First-principles data

| Compound | Symmetry | Theory | Formation energy per atom [eV atom⁻¹] |
|---|---|---|---|
| AsLa<sub>4</sub>P<sub>3</sub> | Pm-3m | r²SCAN+rVV10 | -1.82 |
| AcBiTe | P4/nmm | optB86b-vdW | -1.26 |
| CuFSeSr | P4/nmm | hybrid DFT (HSE06) | -2.23 |
| AuBrI<sub>2</sub> | I4/mcm | r²SCAN+rVV10 | -0.05 |
| AuH<sub>2</sub>NaS<sub>2</sub> | C2 | DFT (r2SCAN) | -0.46 |
| Ba<sub>4</sub>Cd<sub>3</sub>Mg | Im-3m | DFT (r2SCAN) | -0.27 |
| Cs<sub>2</sub>O<sub>5</sub>Te<sub>2</sub> | Amm2 | DFT (r2SCAN) | -1.43 |
| AlLa<sub>2</sub>Mg<sub>3</sub> | P6<sub>3</sub>/mmc | DFT (r2SCAN) | -0.22 |